First-principles data

compound; symmetry; method; E_f [eV atom⁻¹]
cubic WSi15C16; I-43m, cubic; r2SCAN; -0.16